We ran r2SCAN on Mg2Ni9Ga6Al2 in R-3m and found that its formation enthalpy is -0.41 eV/atom.